ordered Ba$_{0.75}$Sr$_{0.25}$O [Cmmm], lithium at the strontium position by HSE06 → (+/-) transition level above the valence band 0.39 eV, (+/-) transition level below the conduction band 3.00 eV
Mg$_{0.889}$Zn$_{0.111}$Se [F$\bar{4}$3m], randomly mixed alloy by r2SCAN+rVV10 → mean first-shell distance R for Mg–Se pairs 2.56 Å, mean first-shell distance R for Zn–Se pairs 2.47 Å